Calculations on Hf2CSi [Pmmn] with SCAN yield a density of states within about 0.2 eV of the Fermi level of 0.244 states/eV per atom.

Calculations on ZnAg2Sn [Fm-3m] with DFT-LDA yield a density of states within about 0.2 eV of the Fermi level of 0.328 states/eV per atom and a mean Fermi velocity of 10.96 10⁵ m/s.

With PBEsol+D3(BJ)+SOC, we obtain for AuCu3Sn4 [P2/m] a density of states within about 0.2 eV of the Fermi level of 0.319 states/eV per atom.

Calculations on Na2Mg5Sn3 [I4/mmm] (under biaxial strain of +0.75% in the (001) plane) with TPSS yield a density of states within about 0.2 eV of the Fermi level of 0.319 states/eV per atom.

With PBE+D3(BJ), we obtain for NbWS3Se [P3m1] (uniaxial strain ∥ [11-20]: +1%) a density of states within about 0.2 eV of the Fermi level of 0.454 states/eV per atom, an energy relative to the unstrained cell of 1.067 meV/atom and a uniaxial stress, positive in tension of 1.776 GPa.

Calculations on FeCo2Si6 [P-3m1] with DFT (PBEsol) yield a density of states within about 0.2 eV of the Fermi level of 0.520 states/eV per atom.

Calculations on IrPt2NiSi4 [Pm] with DFT (PBE) yield a density of states within about 0.2 eV of the Fermi level of 0.248 states/eV per atom.

With TPSS, we obtain for monteponite (cadmium oxide) (P = 6 GPa) (remark: doubtful) a density of states within about 0.2 eV of the Fermi level of 0.037 states/eV per atom.

Calculations on ordered In0.5Ga0.5Bi [P4/mmm] (under biaxial strain of +1.5% in the (001) plane) with WC yield a density of states within about 0.2 eV of the Fermi level of 0.550 states/eV per atom and a mean Fermi velocity of 9.120 10⁵ m/s.

With DFT (PBEsol), we obtain for MoTi3NbN5 [I4mm] (using the HfTi3NbN5 cell parameters) a density of states within about 0.2 eV of the Fermi level of 0.493 states/eV per atom.

Calculations on VCl3 (vanadium(III) chloride) [R-3] (using the CrCl3 cell parameters) with rev-vdW-DF2 yield a density of states within about 0.2 eV of the Fermi level of 0.968 states/eV per atom, a spin polarisation near the Fermi level of 100 % and a largest spin moment on one atom of 1.848 μB.

Calculations on fcc gallium with DFT (PBEsol) yield a density of states within about 0.2 eV of the Fermi level of 0.421 states/eV per atom.

With WC, we obtain for InAlCO [P3m1] (under biaxial strain of +2.4% in the (0001) plane, other dimensions fixed) (remark: doubtful: the average over energy may be far from the value at the Fermi level itself, and can even change the other way) a density of states within about 0.2 eV of the Fermi level of 0.147 states/eV per atom.

Calculations on TiPdSi4 [F222] (at 20 GPa) with DFT (PBE) yield a density of states within about 0.2 eV of the Fermi level of 0.534 states/eV per atom.

With r2SCAN meta-GGA, we obtain for CrMnO4 [Cmmm] (P = 15 GPa) a density of states within about 0.2 eV of the Fermi level of 0.202 states/eV per atom, a spin polarisation near the Fermi level of -97.41 % and a largest spin moment on one atom of 2.565 μB.

Calculations on Sn2GeC [P-4m2] with vdW-DF2 yield a density of states within about 0.2 eV of the Fermi level of 0.252 states/eV per atom, a mean Fermi velocity of 3.867 10⁵ m/s, a shear modulus (Hill average) of 26.40 GPa, a Young's modulus (Hill average) of 66.11 GPa, an elastic constant C11 of 77.28 GPa and an elastic constant C12 of 30.89 GPa.